Computed values

Crystal; Space group; Theory; Magnetic moment [μB per atom]
Li2Ba2AsP; Pmmn, no. 59; HSE06 hybrid DFT; 0.00